Computed values

* Bi2Te3-type indium sesquitelluride, Au replacing In (AuIn), 12.5% Au-doped: r2SCAN+D3(BJ) lattice constant a 4.247 Å, lattice constant c 28.73 Å, mean distance from the doped site to its 6 nearest neighbours 2.858 Å, change in volume per atom -3.009 %
* Sc-Zr-In compound ScZr4In (#65), (0 1 0) face, 21.2-Å-thick slab: PET-OMat-S (machine-learned potential) surface energy 1.58 J/m²